First-principles data

Formula, Space group, System, Theory, Energy of formation [eV per atom], measured
La4Bi2O9, P1, -, DFT (r2SCAN), -2.82, -
niobium oxide dichloride, Immm, spin-paired calculation, DFT (r2SCAN), -2.07, "NbOCl2 (C2): formation enthalpy = -774 kJ/mol, or -2.005 eV/atom (298 K)"
La2MoO6, I-42m, -, r²SCAN+rVV10, -3.12, -
TiTa2C3, Immm, -, DFT (r2SCAN), -0.84, -
HoPdAs, Pnma, -, DFT (r2SCAN), -1.32, -
Hf5Si3, P6_3/mcm, -, r²SCAN+rVV10, -0.81, formation enthalpy = -559 kJ/mol (298 K)
Al2SiS, I-42d, -, HSE06+D3, -0.39, -
LaPN2, C2/c, -, DFT (r2SCAN), -1.17, -
CaCu2S2, P-3m1, -, r²SCAN+rVV10, -1.12, -
Sc4HfN4, I4/m, -, DFT (r2SCAN), -1.90, -
Hf6NiSb2, P-62m, -, DFT-PBEsol, -0.54, -
LaRhZn, Pnma, -, DFT (r2SCAN), -0.70, -
ErNiP, P6_3/mmc, -, DFT (r2SCAN), -1.34, -
BiRu2O7, I2_12_12_1, -, DFT (r2SCAN), -0.98, -
calcium orthotellurate, R-3, -, hybrid DFT (HSE06), -2.45, -
ErRhGa, Pnma, -, DFT (r2SCAN), -0.98, -
ZrNiAs, Pnma, -, DFT (r2SCAN), -0.96, -
Y4Se3S, R-3m, -, DFT (r2SCAN), -2.07, -
LaMgGa3, I-4m2, spin-paired calculation, r²SCAN+rVV10, -0.57, -
Sc2BiTe, R-3m, -, DFT (r2SCAN), -1.07, -
V2Rh5Si, P4/mmm, -, DFT (r2SCAN), -0.51, -
Ga4GeC4, P6_3mc, -, hybrid DFT (HSE06), 0.49, -
wolframite-type InVO4, P2/c, -, r²SCAN+rVV10, -2.28, -
β1-K2ThF6, -, -, r²SCAN+rVV10, -3.93, -
CsBiCdTe3, Cmcm, -, r²SCAN+rVV10, -0.69, -
Ni5SiB, Cc, -, DFT (r2SCAN), -0.30, -
La5Ge3N, I4/mcm, -, r²SCAN+rVV10, -1.09, -
hexagonal perovskite Ba5Nb4O15, -, -, r²SCAN+rVV10, -3.28, -
ScTi5N4, C2/m, -, DFT (r2SCAN), -1.64, -
Zr26RuO54, Fm-3m, -, DFT (r2SCAN), -3.59, -
RbCaSb, P4/nmm, -, DFT (r2SCAN), -1.00, -
Ti2FeRu2Rh3B2, Pbam, -, DFT (r2SCAN), -0.62, -